Pt₁₄WNb (space group P4/mmm, #123) was studied in r2SCAN, where its unscreened plasma energy of free electrons equals 4.61 eV, its least unscreened plasma energy over polarisations equals 3.10 eV, its plasmonic quality −ε1/ε2 at 633 nm equals 0.47, its sunlight absorbed by an opaque piece equals 29 %, its daylight through a 10 nm film equals 12 % and its width of hyperbolic range equals 0.00 eV.
Within r2SCAN, Al₂Ag₄Ca₃ (space group C2/m, #12) is found to have a unscreened plasma energy of free electrons of 3.78 eV, a least unscreened plasma energy over polarisations of 3.02 eV, a lowest plasmon of 11.08 eV, a plasmonic quality −ε1/ε2 at 633 nm of 0.70, a sunlight absorbed by an opaque piece of 30 % and a daylight through a 10 nm film of 29 %.
AlAg₂Sc (space group Fm3̄m, #225) was studied in r2SCAN, where its unscreened plasma energy of free electrons equals 4.83 eV, its lowest plasmon equals 12.52 eV, its plasmonic quality −ε1/ε2 at 633 nm equals 0.40, its sunlight absorbed by an opaque piece equals 46 %, its daylight through a 10 nm film equals 39 % and its mean interband ε2 from 800 to 2500 nm equals 19.
ordered Hf₂CTe₀.₅Se₀.₅ (space group P6̄m2, #187) was studied in r2SCAN, where its unscreened plasma energy of free electrons equals 3.29 eV, its least unscreened plasma energy over polarisations equals 2.53 eV, its lowest plasmon equals 19.82 eV, its plasmonic quality −ε1/ε2 at 633 nm equals 0.07, its sunlight absorbed by an opaque piece equals 49 % and its daylight through a 10 nm film equals 37 %.
Co₂Yb₃H₁₂ (space group P3̄m1, #164) was studied in r2SCAN, where its unscreened plasma energy of free electrons equals 0.77 eV, its least unscreened plasma energy over polarisations equals 0.68 eV, its lowest plasmon equals 14.23 eV, its sunlight absorbed by an opaque piece equals 80 %, its daylight through a 10 nm film equals 87 % and its width of hyperbolic range equals 0.00 eV.
Within r2SCAN, Sn₂Pd₃Na (space group P6mm, #183) is found to have a unscreened plasma energy of free electrons of 4.55 eV, a least unscreened plasma energy over polarisations of 3.22 eV, a lowest plasmon of 12.08 eV, a plasmonic quality −ε1/ε2 at 633 nm of 0.54, a sunlight absorbed by an opaque piece of 42 % and a daylight through a 10 nm film of 34 %.
Within r2SCAN, Zn₃Ni₂ (space group R3̄m, #166) is found to have a unscreened plasma energy of free electrons of 5.55 eV, a least unscreened plasma energy over polarisations of 4.42 eV, a lowest plasmon of 13.65 eV, a plasmonic quality −ε1/ε2 at 633 nm of 0.30, a sunlight absorbed by an opaque piece of 39 % and a daylight through a 10 nm film of 34 %.
MnTaTi₃ (space group C2/m, #12) was studied in r2SCAN, where its unscreened plasma energy of free electrons equals 3.26 eV, its least unscreened plasma energy over polarisations equals 2.59 eV, its lowest plasmon equals 18.49 eV, its sunlight absorbed by an opaque piece equals 40 %, its daylight through a 10 nm film equals 15 % and its width of hyperbolic range equals 0.00 eV.
MgIn3Ga3 (space group R-3) was studied in r2SCAN, where its unscreened plasma energy of free electrons equals 7.47 eV, its least unscreened plasma energy over polarisations equals 6.70 eV, its lowest plasmon equals 12.16 eV, its plasmonic quality −ε1/ε2 at 633 nm equals 2.4, its sunlight absorbed by an opaque piece equals 10 % and its daylight through a 10 nm film equals 11 %.
Within r2SCAN, Au₈AgGe₂ (space group C2/m, #12) is found to have a unscreened plasma energy of free electrons of 5.04 eV, a least unscreened plasma energy over polarisations of 4.57 eV, a plasmonic quality −ε1/ε2 at 633 nm of 1.0, a sunlight absorbed by an opaque piece of 27 %, a daylight through a 10 nm film of 27 % and a width of hyperbolic range of 0.00 eV.
B2 AuY (space group Pm3̄m, #221) was studied in r2SCAN, where its unscreened plasma energy of free electrons equals 5.55 eV, its lowest plasmon equals 11.09 eV, its plasmonic quality −ε1/ε2 at 633 nm equals 0.52, its sunlight absorbed by an opaque piece equals 38 %, its daylight through a 10 nm film equals 53 % and its mean interband ε2 from 800 to 2500 nm equals 27.
Within r2SCAN, Y2TiInN (space group P4/mmm) is found to have a unscreened plasma energy of free electrons of 1.93 eV, a least unscreened plasma energy over polarisations of 1.75 eV, a lowest plasmon of 13.78 eV, a sunlight absorbed by an opaque piece of 52 %, a daylight through a 10 nm film of 28 % and a width of hyperbolic range of 0.00 eV.